DFT results

[HISS] MnCo4Al5 [P4/mmm], (110) surface, 4.0 Å film: calculated electronic band gap = 0.00 eV